Crystal, System, Method, Remark, Net Rh growth per cycle (300 °C) [atoms/nm²]
"thermal ALD of Rh on Rh(111) from RhH(PF3)4, then H2O2", "doses: 10 Pa for 2 s then 100 Pa for 10 s, with 5 s purges", a mean-field microkinetic model on r2SCAN+rVV10//rev-vdW-DF2 (worse than guessing on published processes), "this model missed its lab check; the slab's lower magnetic state isn't used; self-limited growth, with solid Rh2P favoured; the precursor alone deposits more if its residues can form a compound; growth that counts as self-limited may still rise with the dose; the cycles swing, perhaps falsely, and their mean is taken", 0.82